DFT results

- a bilayer of ZrSSe (Se-Zr-S from the bottom) on HfSe2 in AbC AbC stacking, sites lettered from the bottom, anions in capitals, strained to a common lattice: optB86b-vdW (remark: not checked against measurements) electrostatic potential jump from the vacuum below to the vacuum above -13.4 mV, rigid-layer shear mode frequency 18.2 cm-1, interlayer breathing mode frequency in the rigid-layer approximation 32.7 cm-1
- ZrS2-supported HfSSe layer (Se-Hf-S bottom to top) in the registry halfway between AbC AbC and AbC BcA, sites lettered from the bottom, anions in capitals, strained to a common lattice: HSE06-D3(BJ) on r2SCAN+rVV10 geometries (remark: not checked against measurements) electrostatic potential jump from the vacuum below to the vacuum above 60.7 mV
- bilayer of GaSe-type GaInSe2 (Se-Ga-In-Se from the bottom) on ZrSe2 in AbC CaaC stacking, sites lettered from the bottom, anions in capitals, strained to a common lattice: HSE06-D3(BJ) on r2SCAN+rVV10 geometries (remark: not checked against measurements) electrostatic potential jump from the vacuum below to the vacuum above -196.0 mV
- a bilayer of H-WSeTe (Se-W-Te from the bottom) midway between AbA BaB and AbA CbC stacking, sites lettered from the bottom, anions in capitals: rev-vdW-DF2 (remark: not checked against measurements) electrostatic potential jump from the vacuum below to the vacuum above 1247.0 mV
- bilayer of GaSe-type Ga2SSe (S-Ga-Ga-Se from the bottom) on HfS2 in AbC BaaB stacking, sites lettered from the bottom, anions in capitals, strained to a common lattice: optB86b-vdW (remark: not checked against measurements) electrostatic potential jump from the vacuum below to the vacuum above 212.7 mV, rigid-layer shear mode frequency 12.7 cm-1, interlayer breathing mode frequency in the rigid-layer approximation 28.5 cm-1